| formula | symmetry | case | method | calculated band-gap energy [eV] | measured |
|---|---|---|---|---|---|
| TaV2C2 | P6_3/mmc | - | LDA | 0.00 | - |
| PdAuAgIn | F-43m | - | LAK | 0.00 | - |
| Cs2AuI3Br2 | P-1 | - | GW (G0W0@r2SCAN) | 0.95 | - |
| sodium tin trichloride (NaSnCl3) | Pm | - | PBEsol | 2.87 | - |
| Ni2Se3 | R-3 | - | WC | 0.00 | - |
| TiVIr6 | P-6m2 | - | r2SCAN+D3(BJ) | 0.00 | - |
| V2AlN | P6_3/mmc | using the Ti2AlN cell parameters | PBEsol | 0.00 | - |
| C8H9N3O2S2 | P-1 | - | DD-RSH-CAM | 5.09 | - |
| C2INO | P-1 | - | evGW0@r2SCAN | 5.13 | - |
| ordered In0.75Al0.25Sb | Pc | - | SCAN0 | 1.40 | - |
| kyanite (Al2SiO5) | - | -2.4% uniaxial deformation along [100], cell otherwise fixed | r²SCAN | 6.88 | unstrained Al2SiO5 (kyanite, P-1): band gap 9.4 eV (300 K, normal-incidence specular reflectance) |
| Bi6Se4S2Te3 | P-1 | - | rev-vdW-DF2 | 0.69 | - |